Simulation summary

formula, theory, minimum adsorbate–surface C–Ru distance [angstrom], minimum adsorbate–surface O–Ru distance [angstrom], carbon–hydrogen bond length in the adsorbate [angstrom], C–C bond length in the adsorbate [angstrom], "r_max(C–O), adsorbate-internal bonds [angstrom]"
CHC(O)O adsorbate on Ru(10-15), rev-vdW-DF2, 2.05, 2.04, 1.11, 1.44, 1.35